Calculated properties

## Ba2GeAs2 (P21/c)
DD-r²SCANH with spin-orbit coupling results
calculated VBM–CBM gap: 1.0 eV